DFT results

[DFT-PBEsol] Ta4VMn5 (101) surface (space group P4/mmm, No. 123), 11.7 Å film: γ_surf = 3.7 J/m²
[DFT-PBEsol] MnPtCuAl (110) surface (space group F-43m, No. 216), 6.4 Å film: γ_surf = 1.7 J/m²
[DFT-PBEsol] Mg3RhCu2In3 (10-10) surface (space group P-62m, No. 189), 6.6 Å film: γ_surf = 1.0 J/m²
[rMS-RPBEl] ScMoO2 (10-10) surface (space group R-3m, No. 166), 4.4 Å film (remark: doubtful: it includes the strain energy of another functional's geometry): γ_surf = 0.9 J/m²
[DFT-r2SCAN] BeCdHgTe3 (010) surface (space group Cm, No. 8), 6.5 Å film: γ_surf = 0.2 J/m²
[DFT-r2SCAN] Zr4PtCu (space group I422), (100) surface, 13.3 Å film: γ_surf = 1.9 J/m²
[SCAN+rVV10] SrPdSi (001) surface (space group P213, No. 198), 9.7 Å film (remark: doubtful: it includes the strain energy of another functional's geometry): γ_surf = 1.3 J/m²
[DFT-PBEsol] WCo2Ni (space group I4/mmm), (100) surface, 3.6 Å film: γ_surf = 3.4 J/m²